DFT results

Calculations on the transition state of the gas-phase ligand exchange Pt(MeCp)(CH3)3 + Al(CH3)2Cl → Pt(MeCp)(CH3)2Cl + Al(CH3)3 (singlet channel, step 2 out of 2) with ωB97X-D3(BJ) yield a magnitude of ν_imag of 87 cm⁻¹ and a net charge of the first reactant fragment from Hirshfeld population analysis of 0.26 e.
Calculations on the saddle point for the gas-phase Ta(CH₃)₃Cl₂ + SiH₄ → Ta(SiH₃)(CH₃)₃Cl + HCl silylation reaction (via the spin-singlet route) with ωB97X-D3(BJ) yield a magnitude of ν_imag of 58 cm⁻¹ and a net charge of the first reactant fragment from Hirshfeld population analysis of 0.03 e.
Calculations on the transition state of the gas-phase reaction Hf(CH3O)(MeCp)2(CH3) + C6H5OH → Hf(OC6H5)(CH3O)(MeCp)2 + CH4 (singlet path; second reactant: a molecular model of a phenolic hydroxyl; surface modeled: an oxidised carbon mask, or a resist) with ωB97X-D3(BJ) yield a magnitude of ν_imag of 976 cm⁻¹ and a net charge of the first reactant fragment from Hirshfeld population analysis of 0.09 e.
Calculations on the transition state of the gas-phase addition MoO2(acac)2 + NH3 → MoO(acac)2(NH2)(OH) (singlet path; acac: acetylacetonate) with ωB97X-D3(BJ) yield a magnitude of ν_imag of 1364 cm⁻¹ and a net charge of the first reactant fragment from Hirshfeld population analysis of -0.02 e.
Calculations on the TS for the homogeneous vapor-phase exchange of ligands that converts WF₆ and BCl₃ into WClF₅ and BCl₂F (singlet channel, step 2 out of 2) with ωB97X-D3(BJ) yield a magnitude of ν_imag of 147 cm⁻¹ and a net charge of the first reactant fragment from Hirshfeld population analysis of 0.06 e.
With ωB97X-D3(BJ), we obtain for the transition state of the gas-phase reaction Hf(CH3O)3Cp + Si(OH)(NH2)3 → Hf(OSi(NH2)3)(CH3O)2Cp + CH3OH (singlet path; second reactant: a molecular model of a silanol on nitride; surface modeled: silicon nitride) a magnitude of ν_imag of 724 cm⁻¹ and a net charge of the first reactant fragment from Hirshfeld population analysis of 0.02 e.
With ωB97X-D3(BJ), we obtain for the saddle point for the gas-phase CrO₂Cl₂ + SiH₄ → CrO₂(SiH₃)Cl + HCl silylation reaction (via the spin-singlet route) a magnitude of ν_imag of 701 cm⁻¹, a r(Cr–H) for the extra bond linking the two reactants of 1.82 Å, a Mayer bond order of the extra chromium–hydrogen bond connecting the two reactant fragments of 0.24, a r(Cl–Si) for the extra bond linking the two reactants of 2.48 Å, a Mayer bond order of the extra chlorine–silicon bond connecting the two reactant fragments of 0.39 and a net charge of the first reactant fragment from Hirshfeld population analysis of -0.11 e.
Calculations on the saddle point for the gas-phase SiF₄ + CH₃OH → SiF₃OCH₃ + HF protonolysis reaction (via the spin-singlet route) with ωB97X-D3(BJ) yield a magnitude of ν_imag of 791 cm⁻¹ and a net charge of the first reactant fragment from Hirshfeld population analysis of -0.22 e.
Calculations on the saddle point for the gas-phase SiH₃N(CH₃)₂ + HCl → SiH₂ClN(CH₃)₂ + H₂ protonolysis reaction (via the spin-singlet route) with ωB97X-D3(BJ) yield a magnitude of ν_imag of 681 cm⁻¹, a r(Si–H) for the extra bond linking the two reactants of 1.84 Å, a Mayer bond order of the extra silicon–hydrogen bond connecting the two reactant fragments of 0.19 and a net charge of the first reactant fragment from Hirshfeld population analysis of 0.26 e.
With ωB97X-D3(BJ), we obtain for the HfI₄ + C₆H₅OH → Hf(OC₆H₅)I₃ + HI transition state (gas phase) (singlet path; second reactant: a molecular model of a phenolic hydroxyl; surface modeled: an oxidised carbon mask, or a resist) a magnitude of ν_imag of 694 cm⁻¹ and a net charge of the first reactant fragment from Hirshfeld population analysis of 0.02 e.
With ωB97X-D3(BJ), we obtain for the transition state of the gas-phase reaction HN(CH3)2 + Si(NH2)4 → NH3 + Si(NH2)3(N(CH3)2) (singlet path; second reactant: a molecular model of an amino group; surface modeled: silicon nitride) a magnitude of ν_imag of 1280 cm⁻¹ and a net charge of the first reactant fragment from Hirshfeld population analysis of 0.11 e.
Calculations on the saddle point for the gas-phase WF₆ + HI → WF₅I + HF protonolysis reaction (via the spin-singlet route) with ωB97X-D3(BJ) yield a magnitude of ν_imag of 804 cm⁻¹ and a net charge of the first reactant fragment from Hirshfeld population analysis of -0.12 e.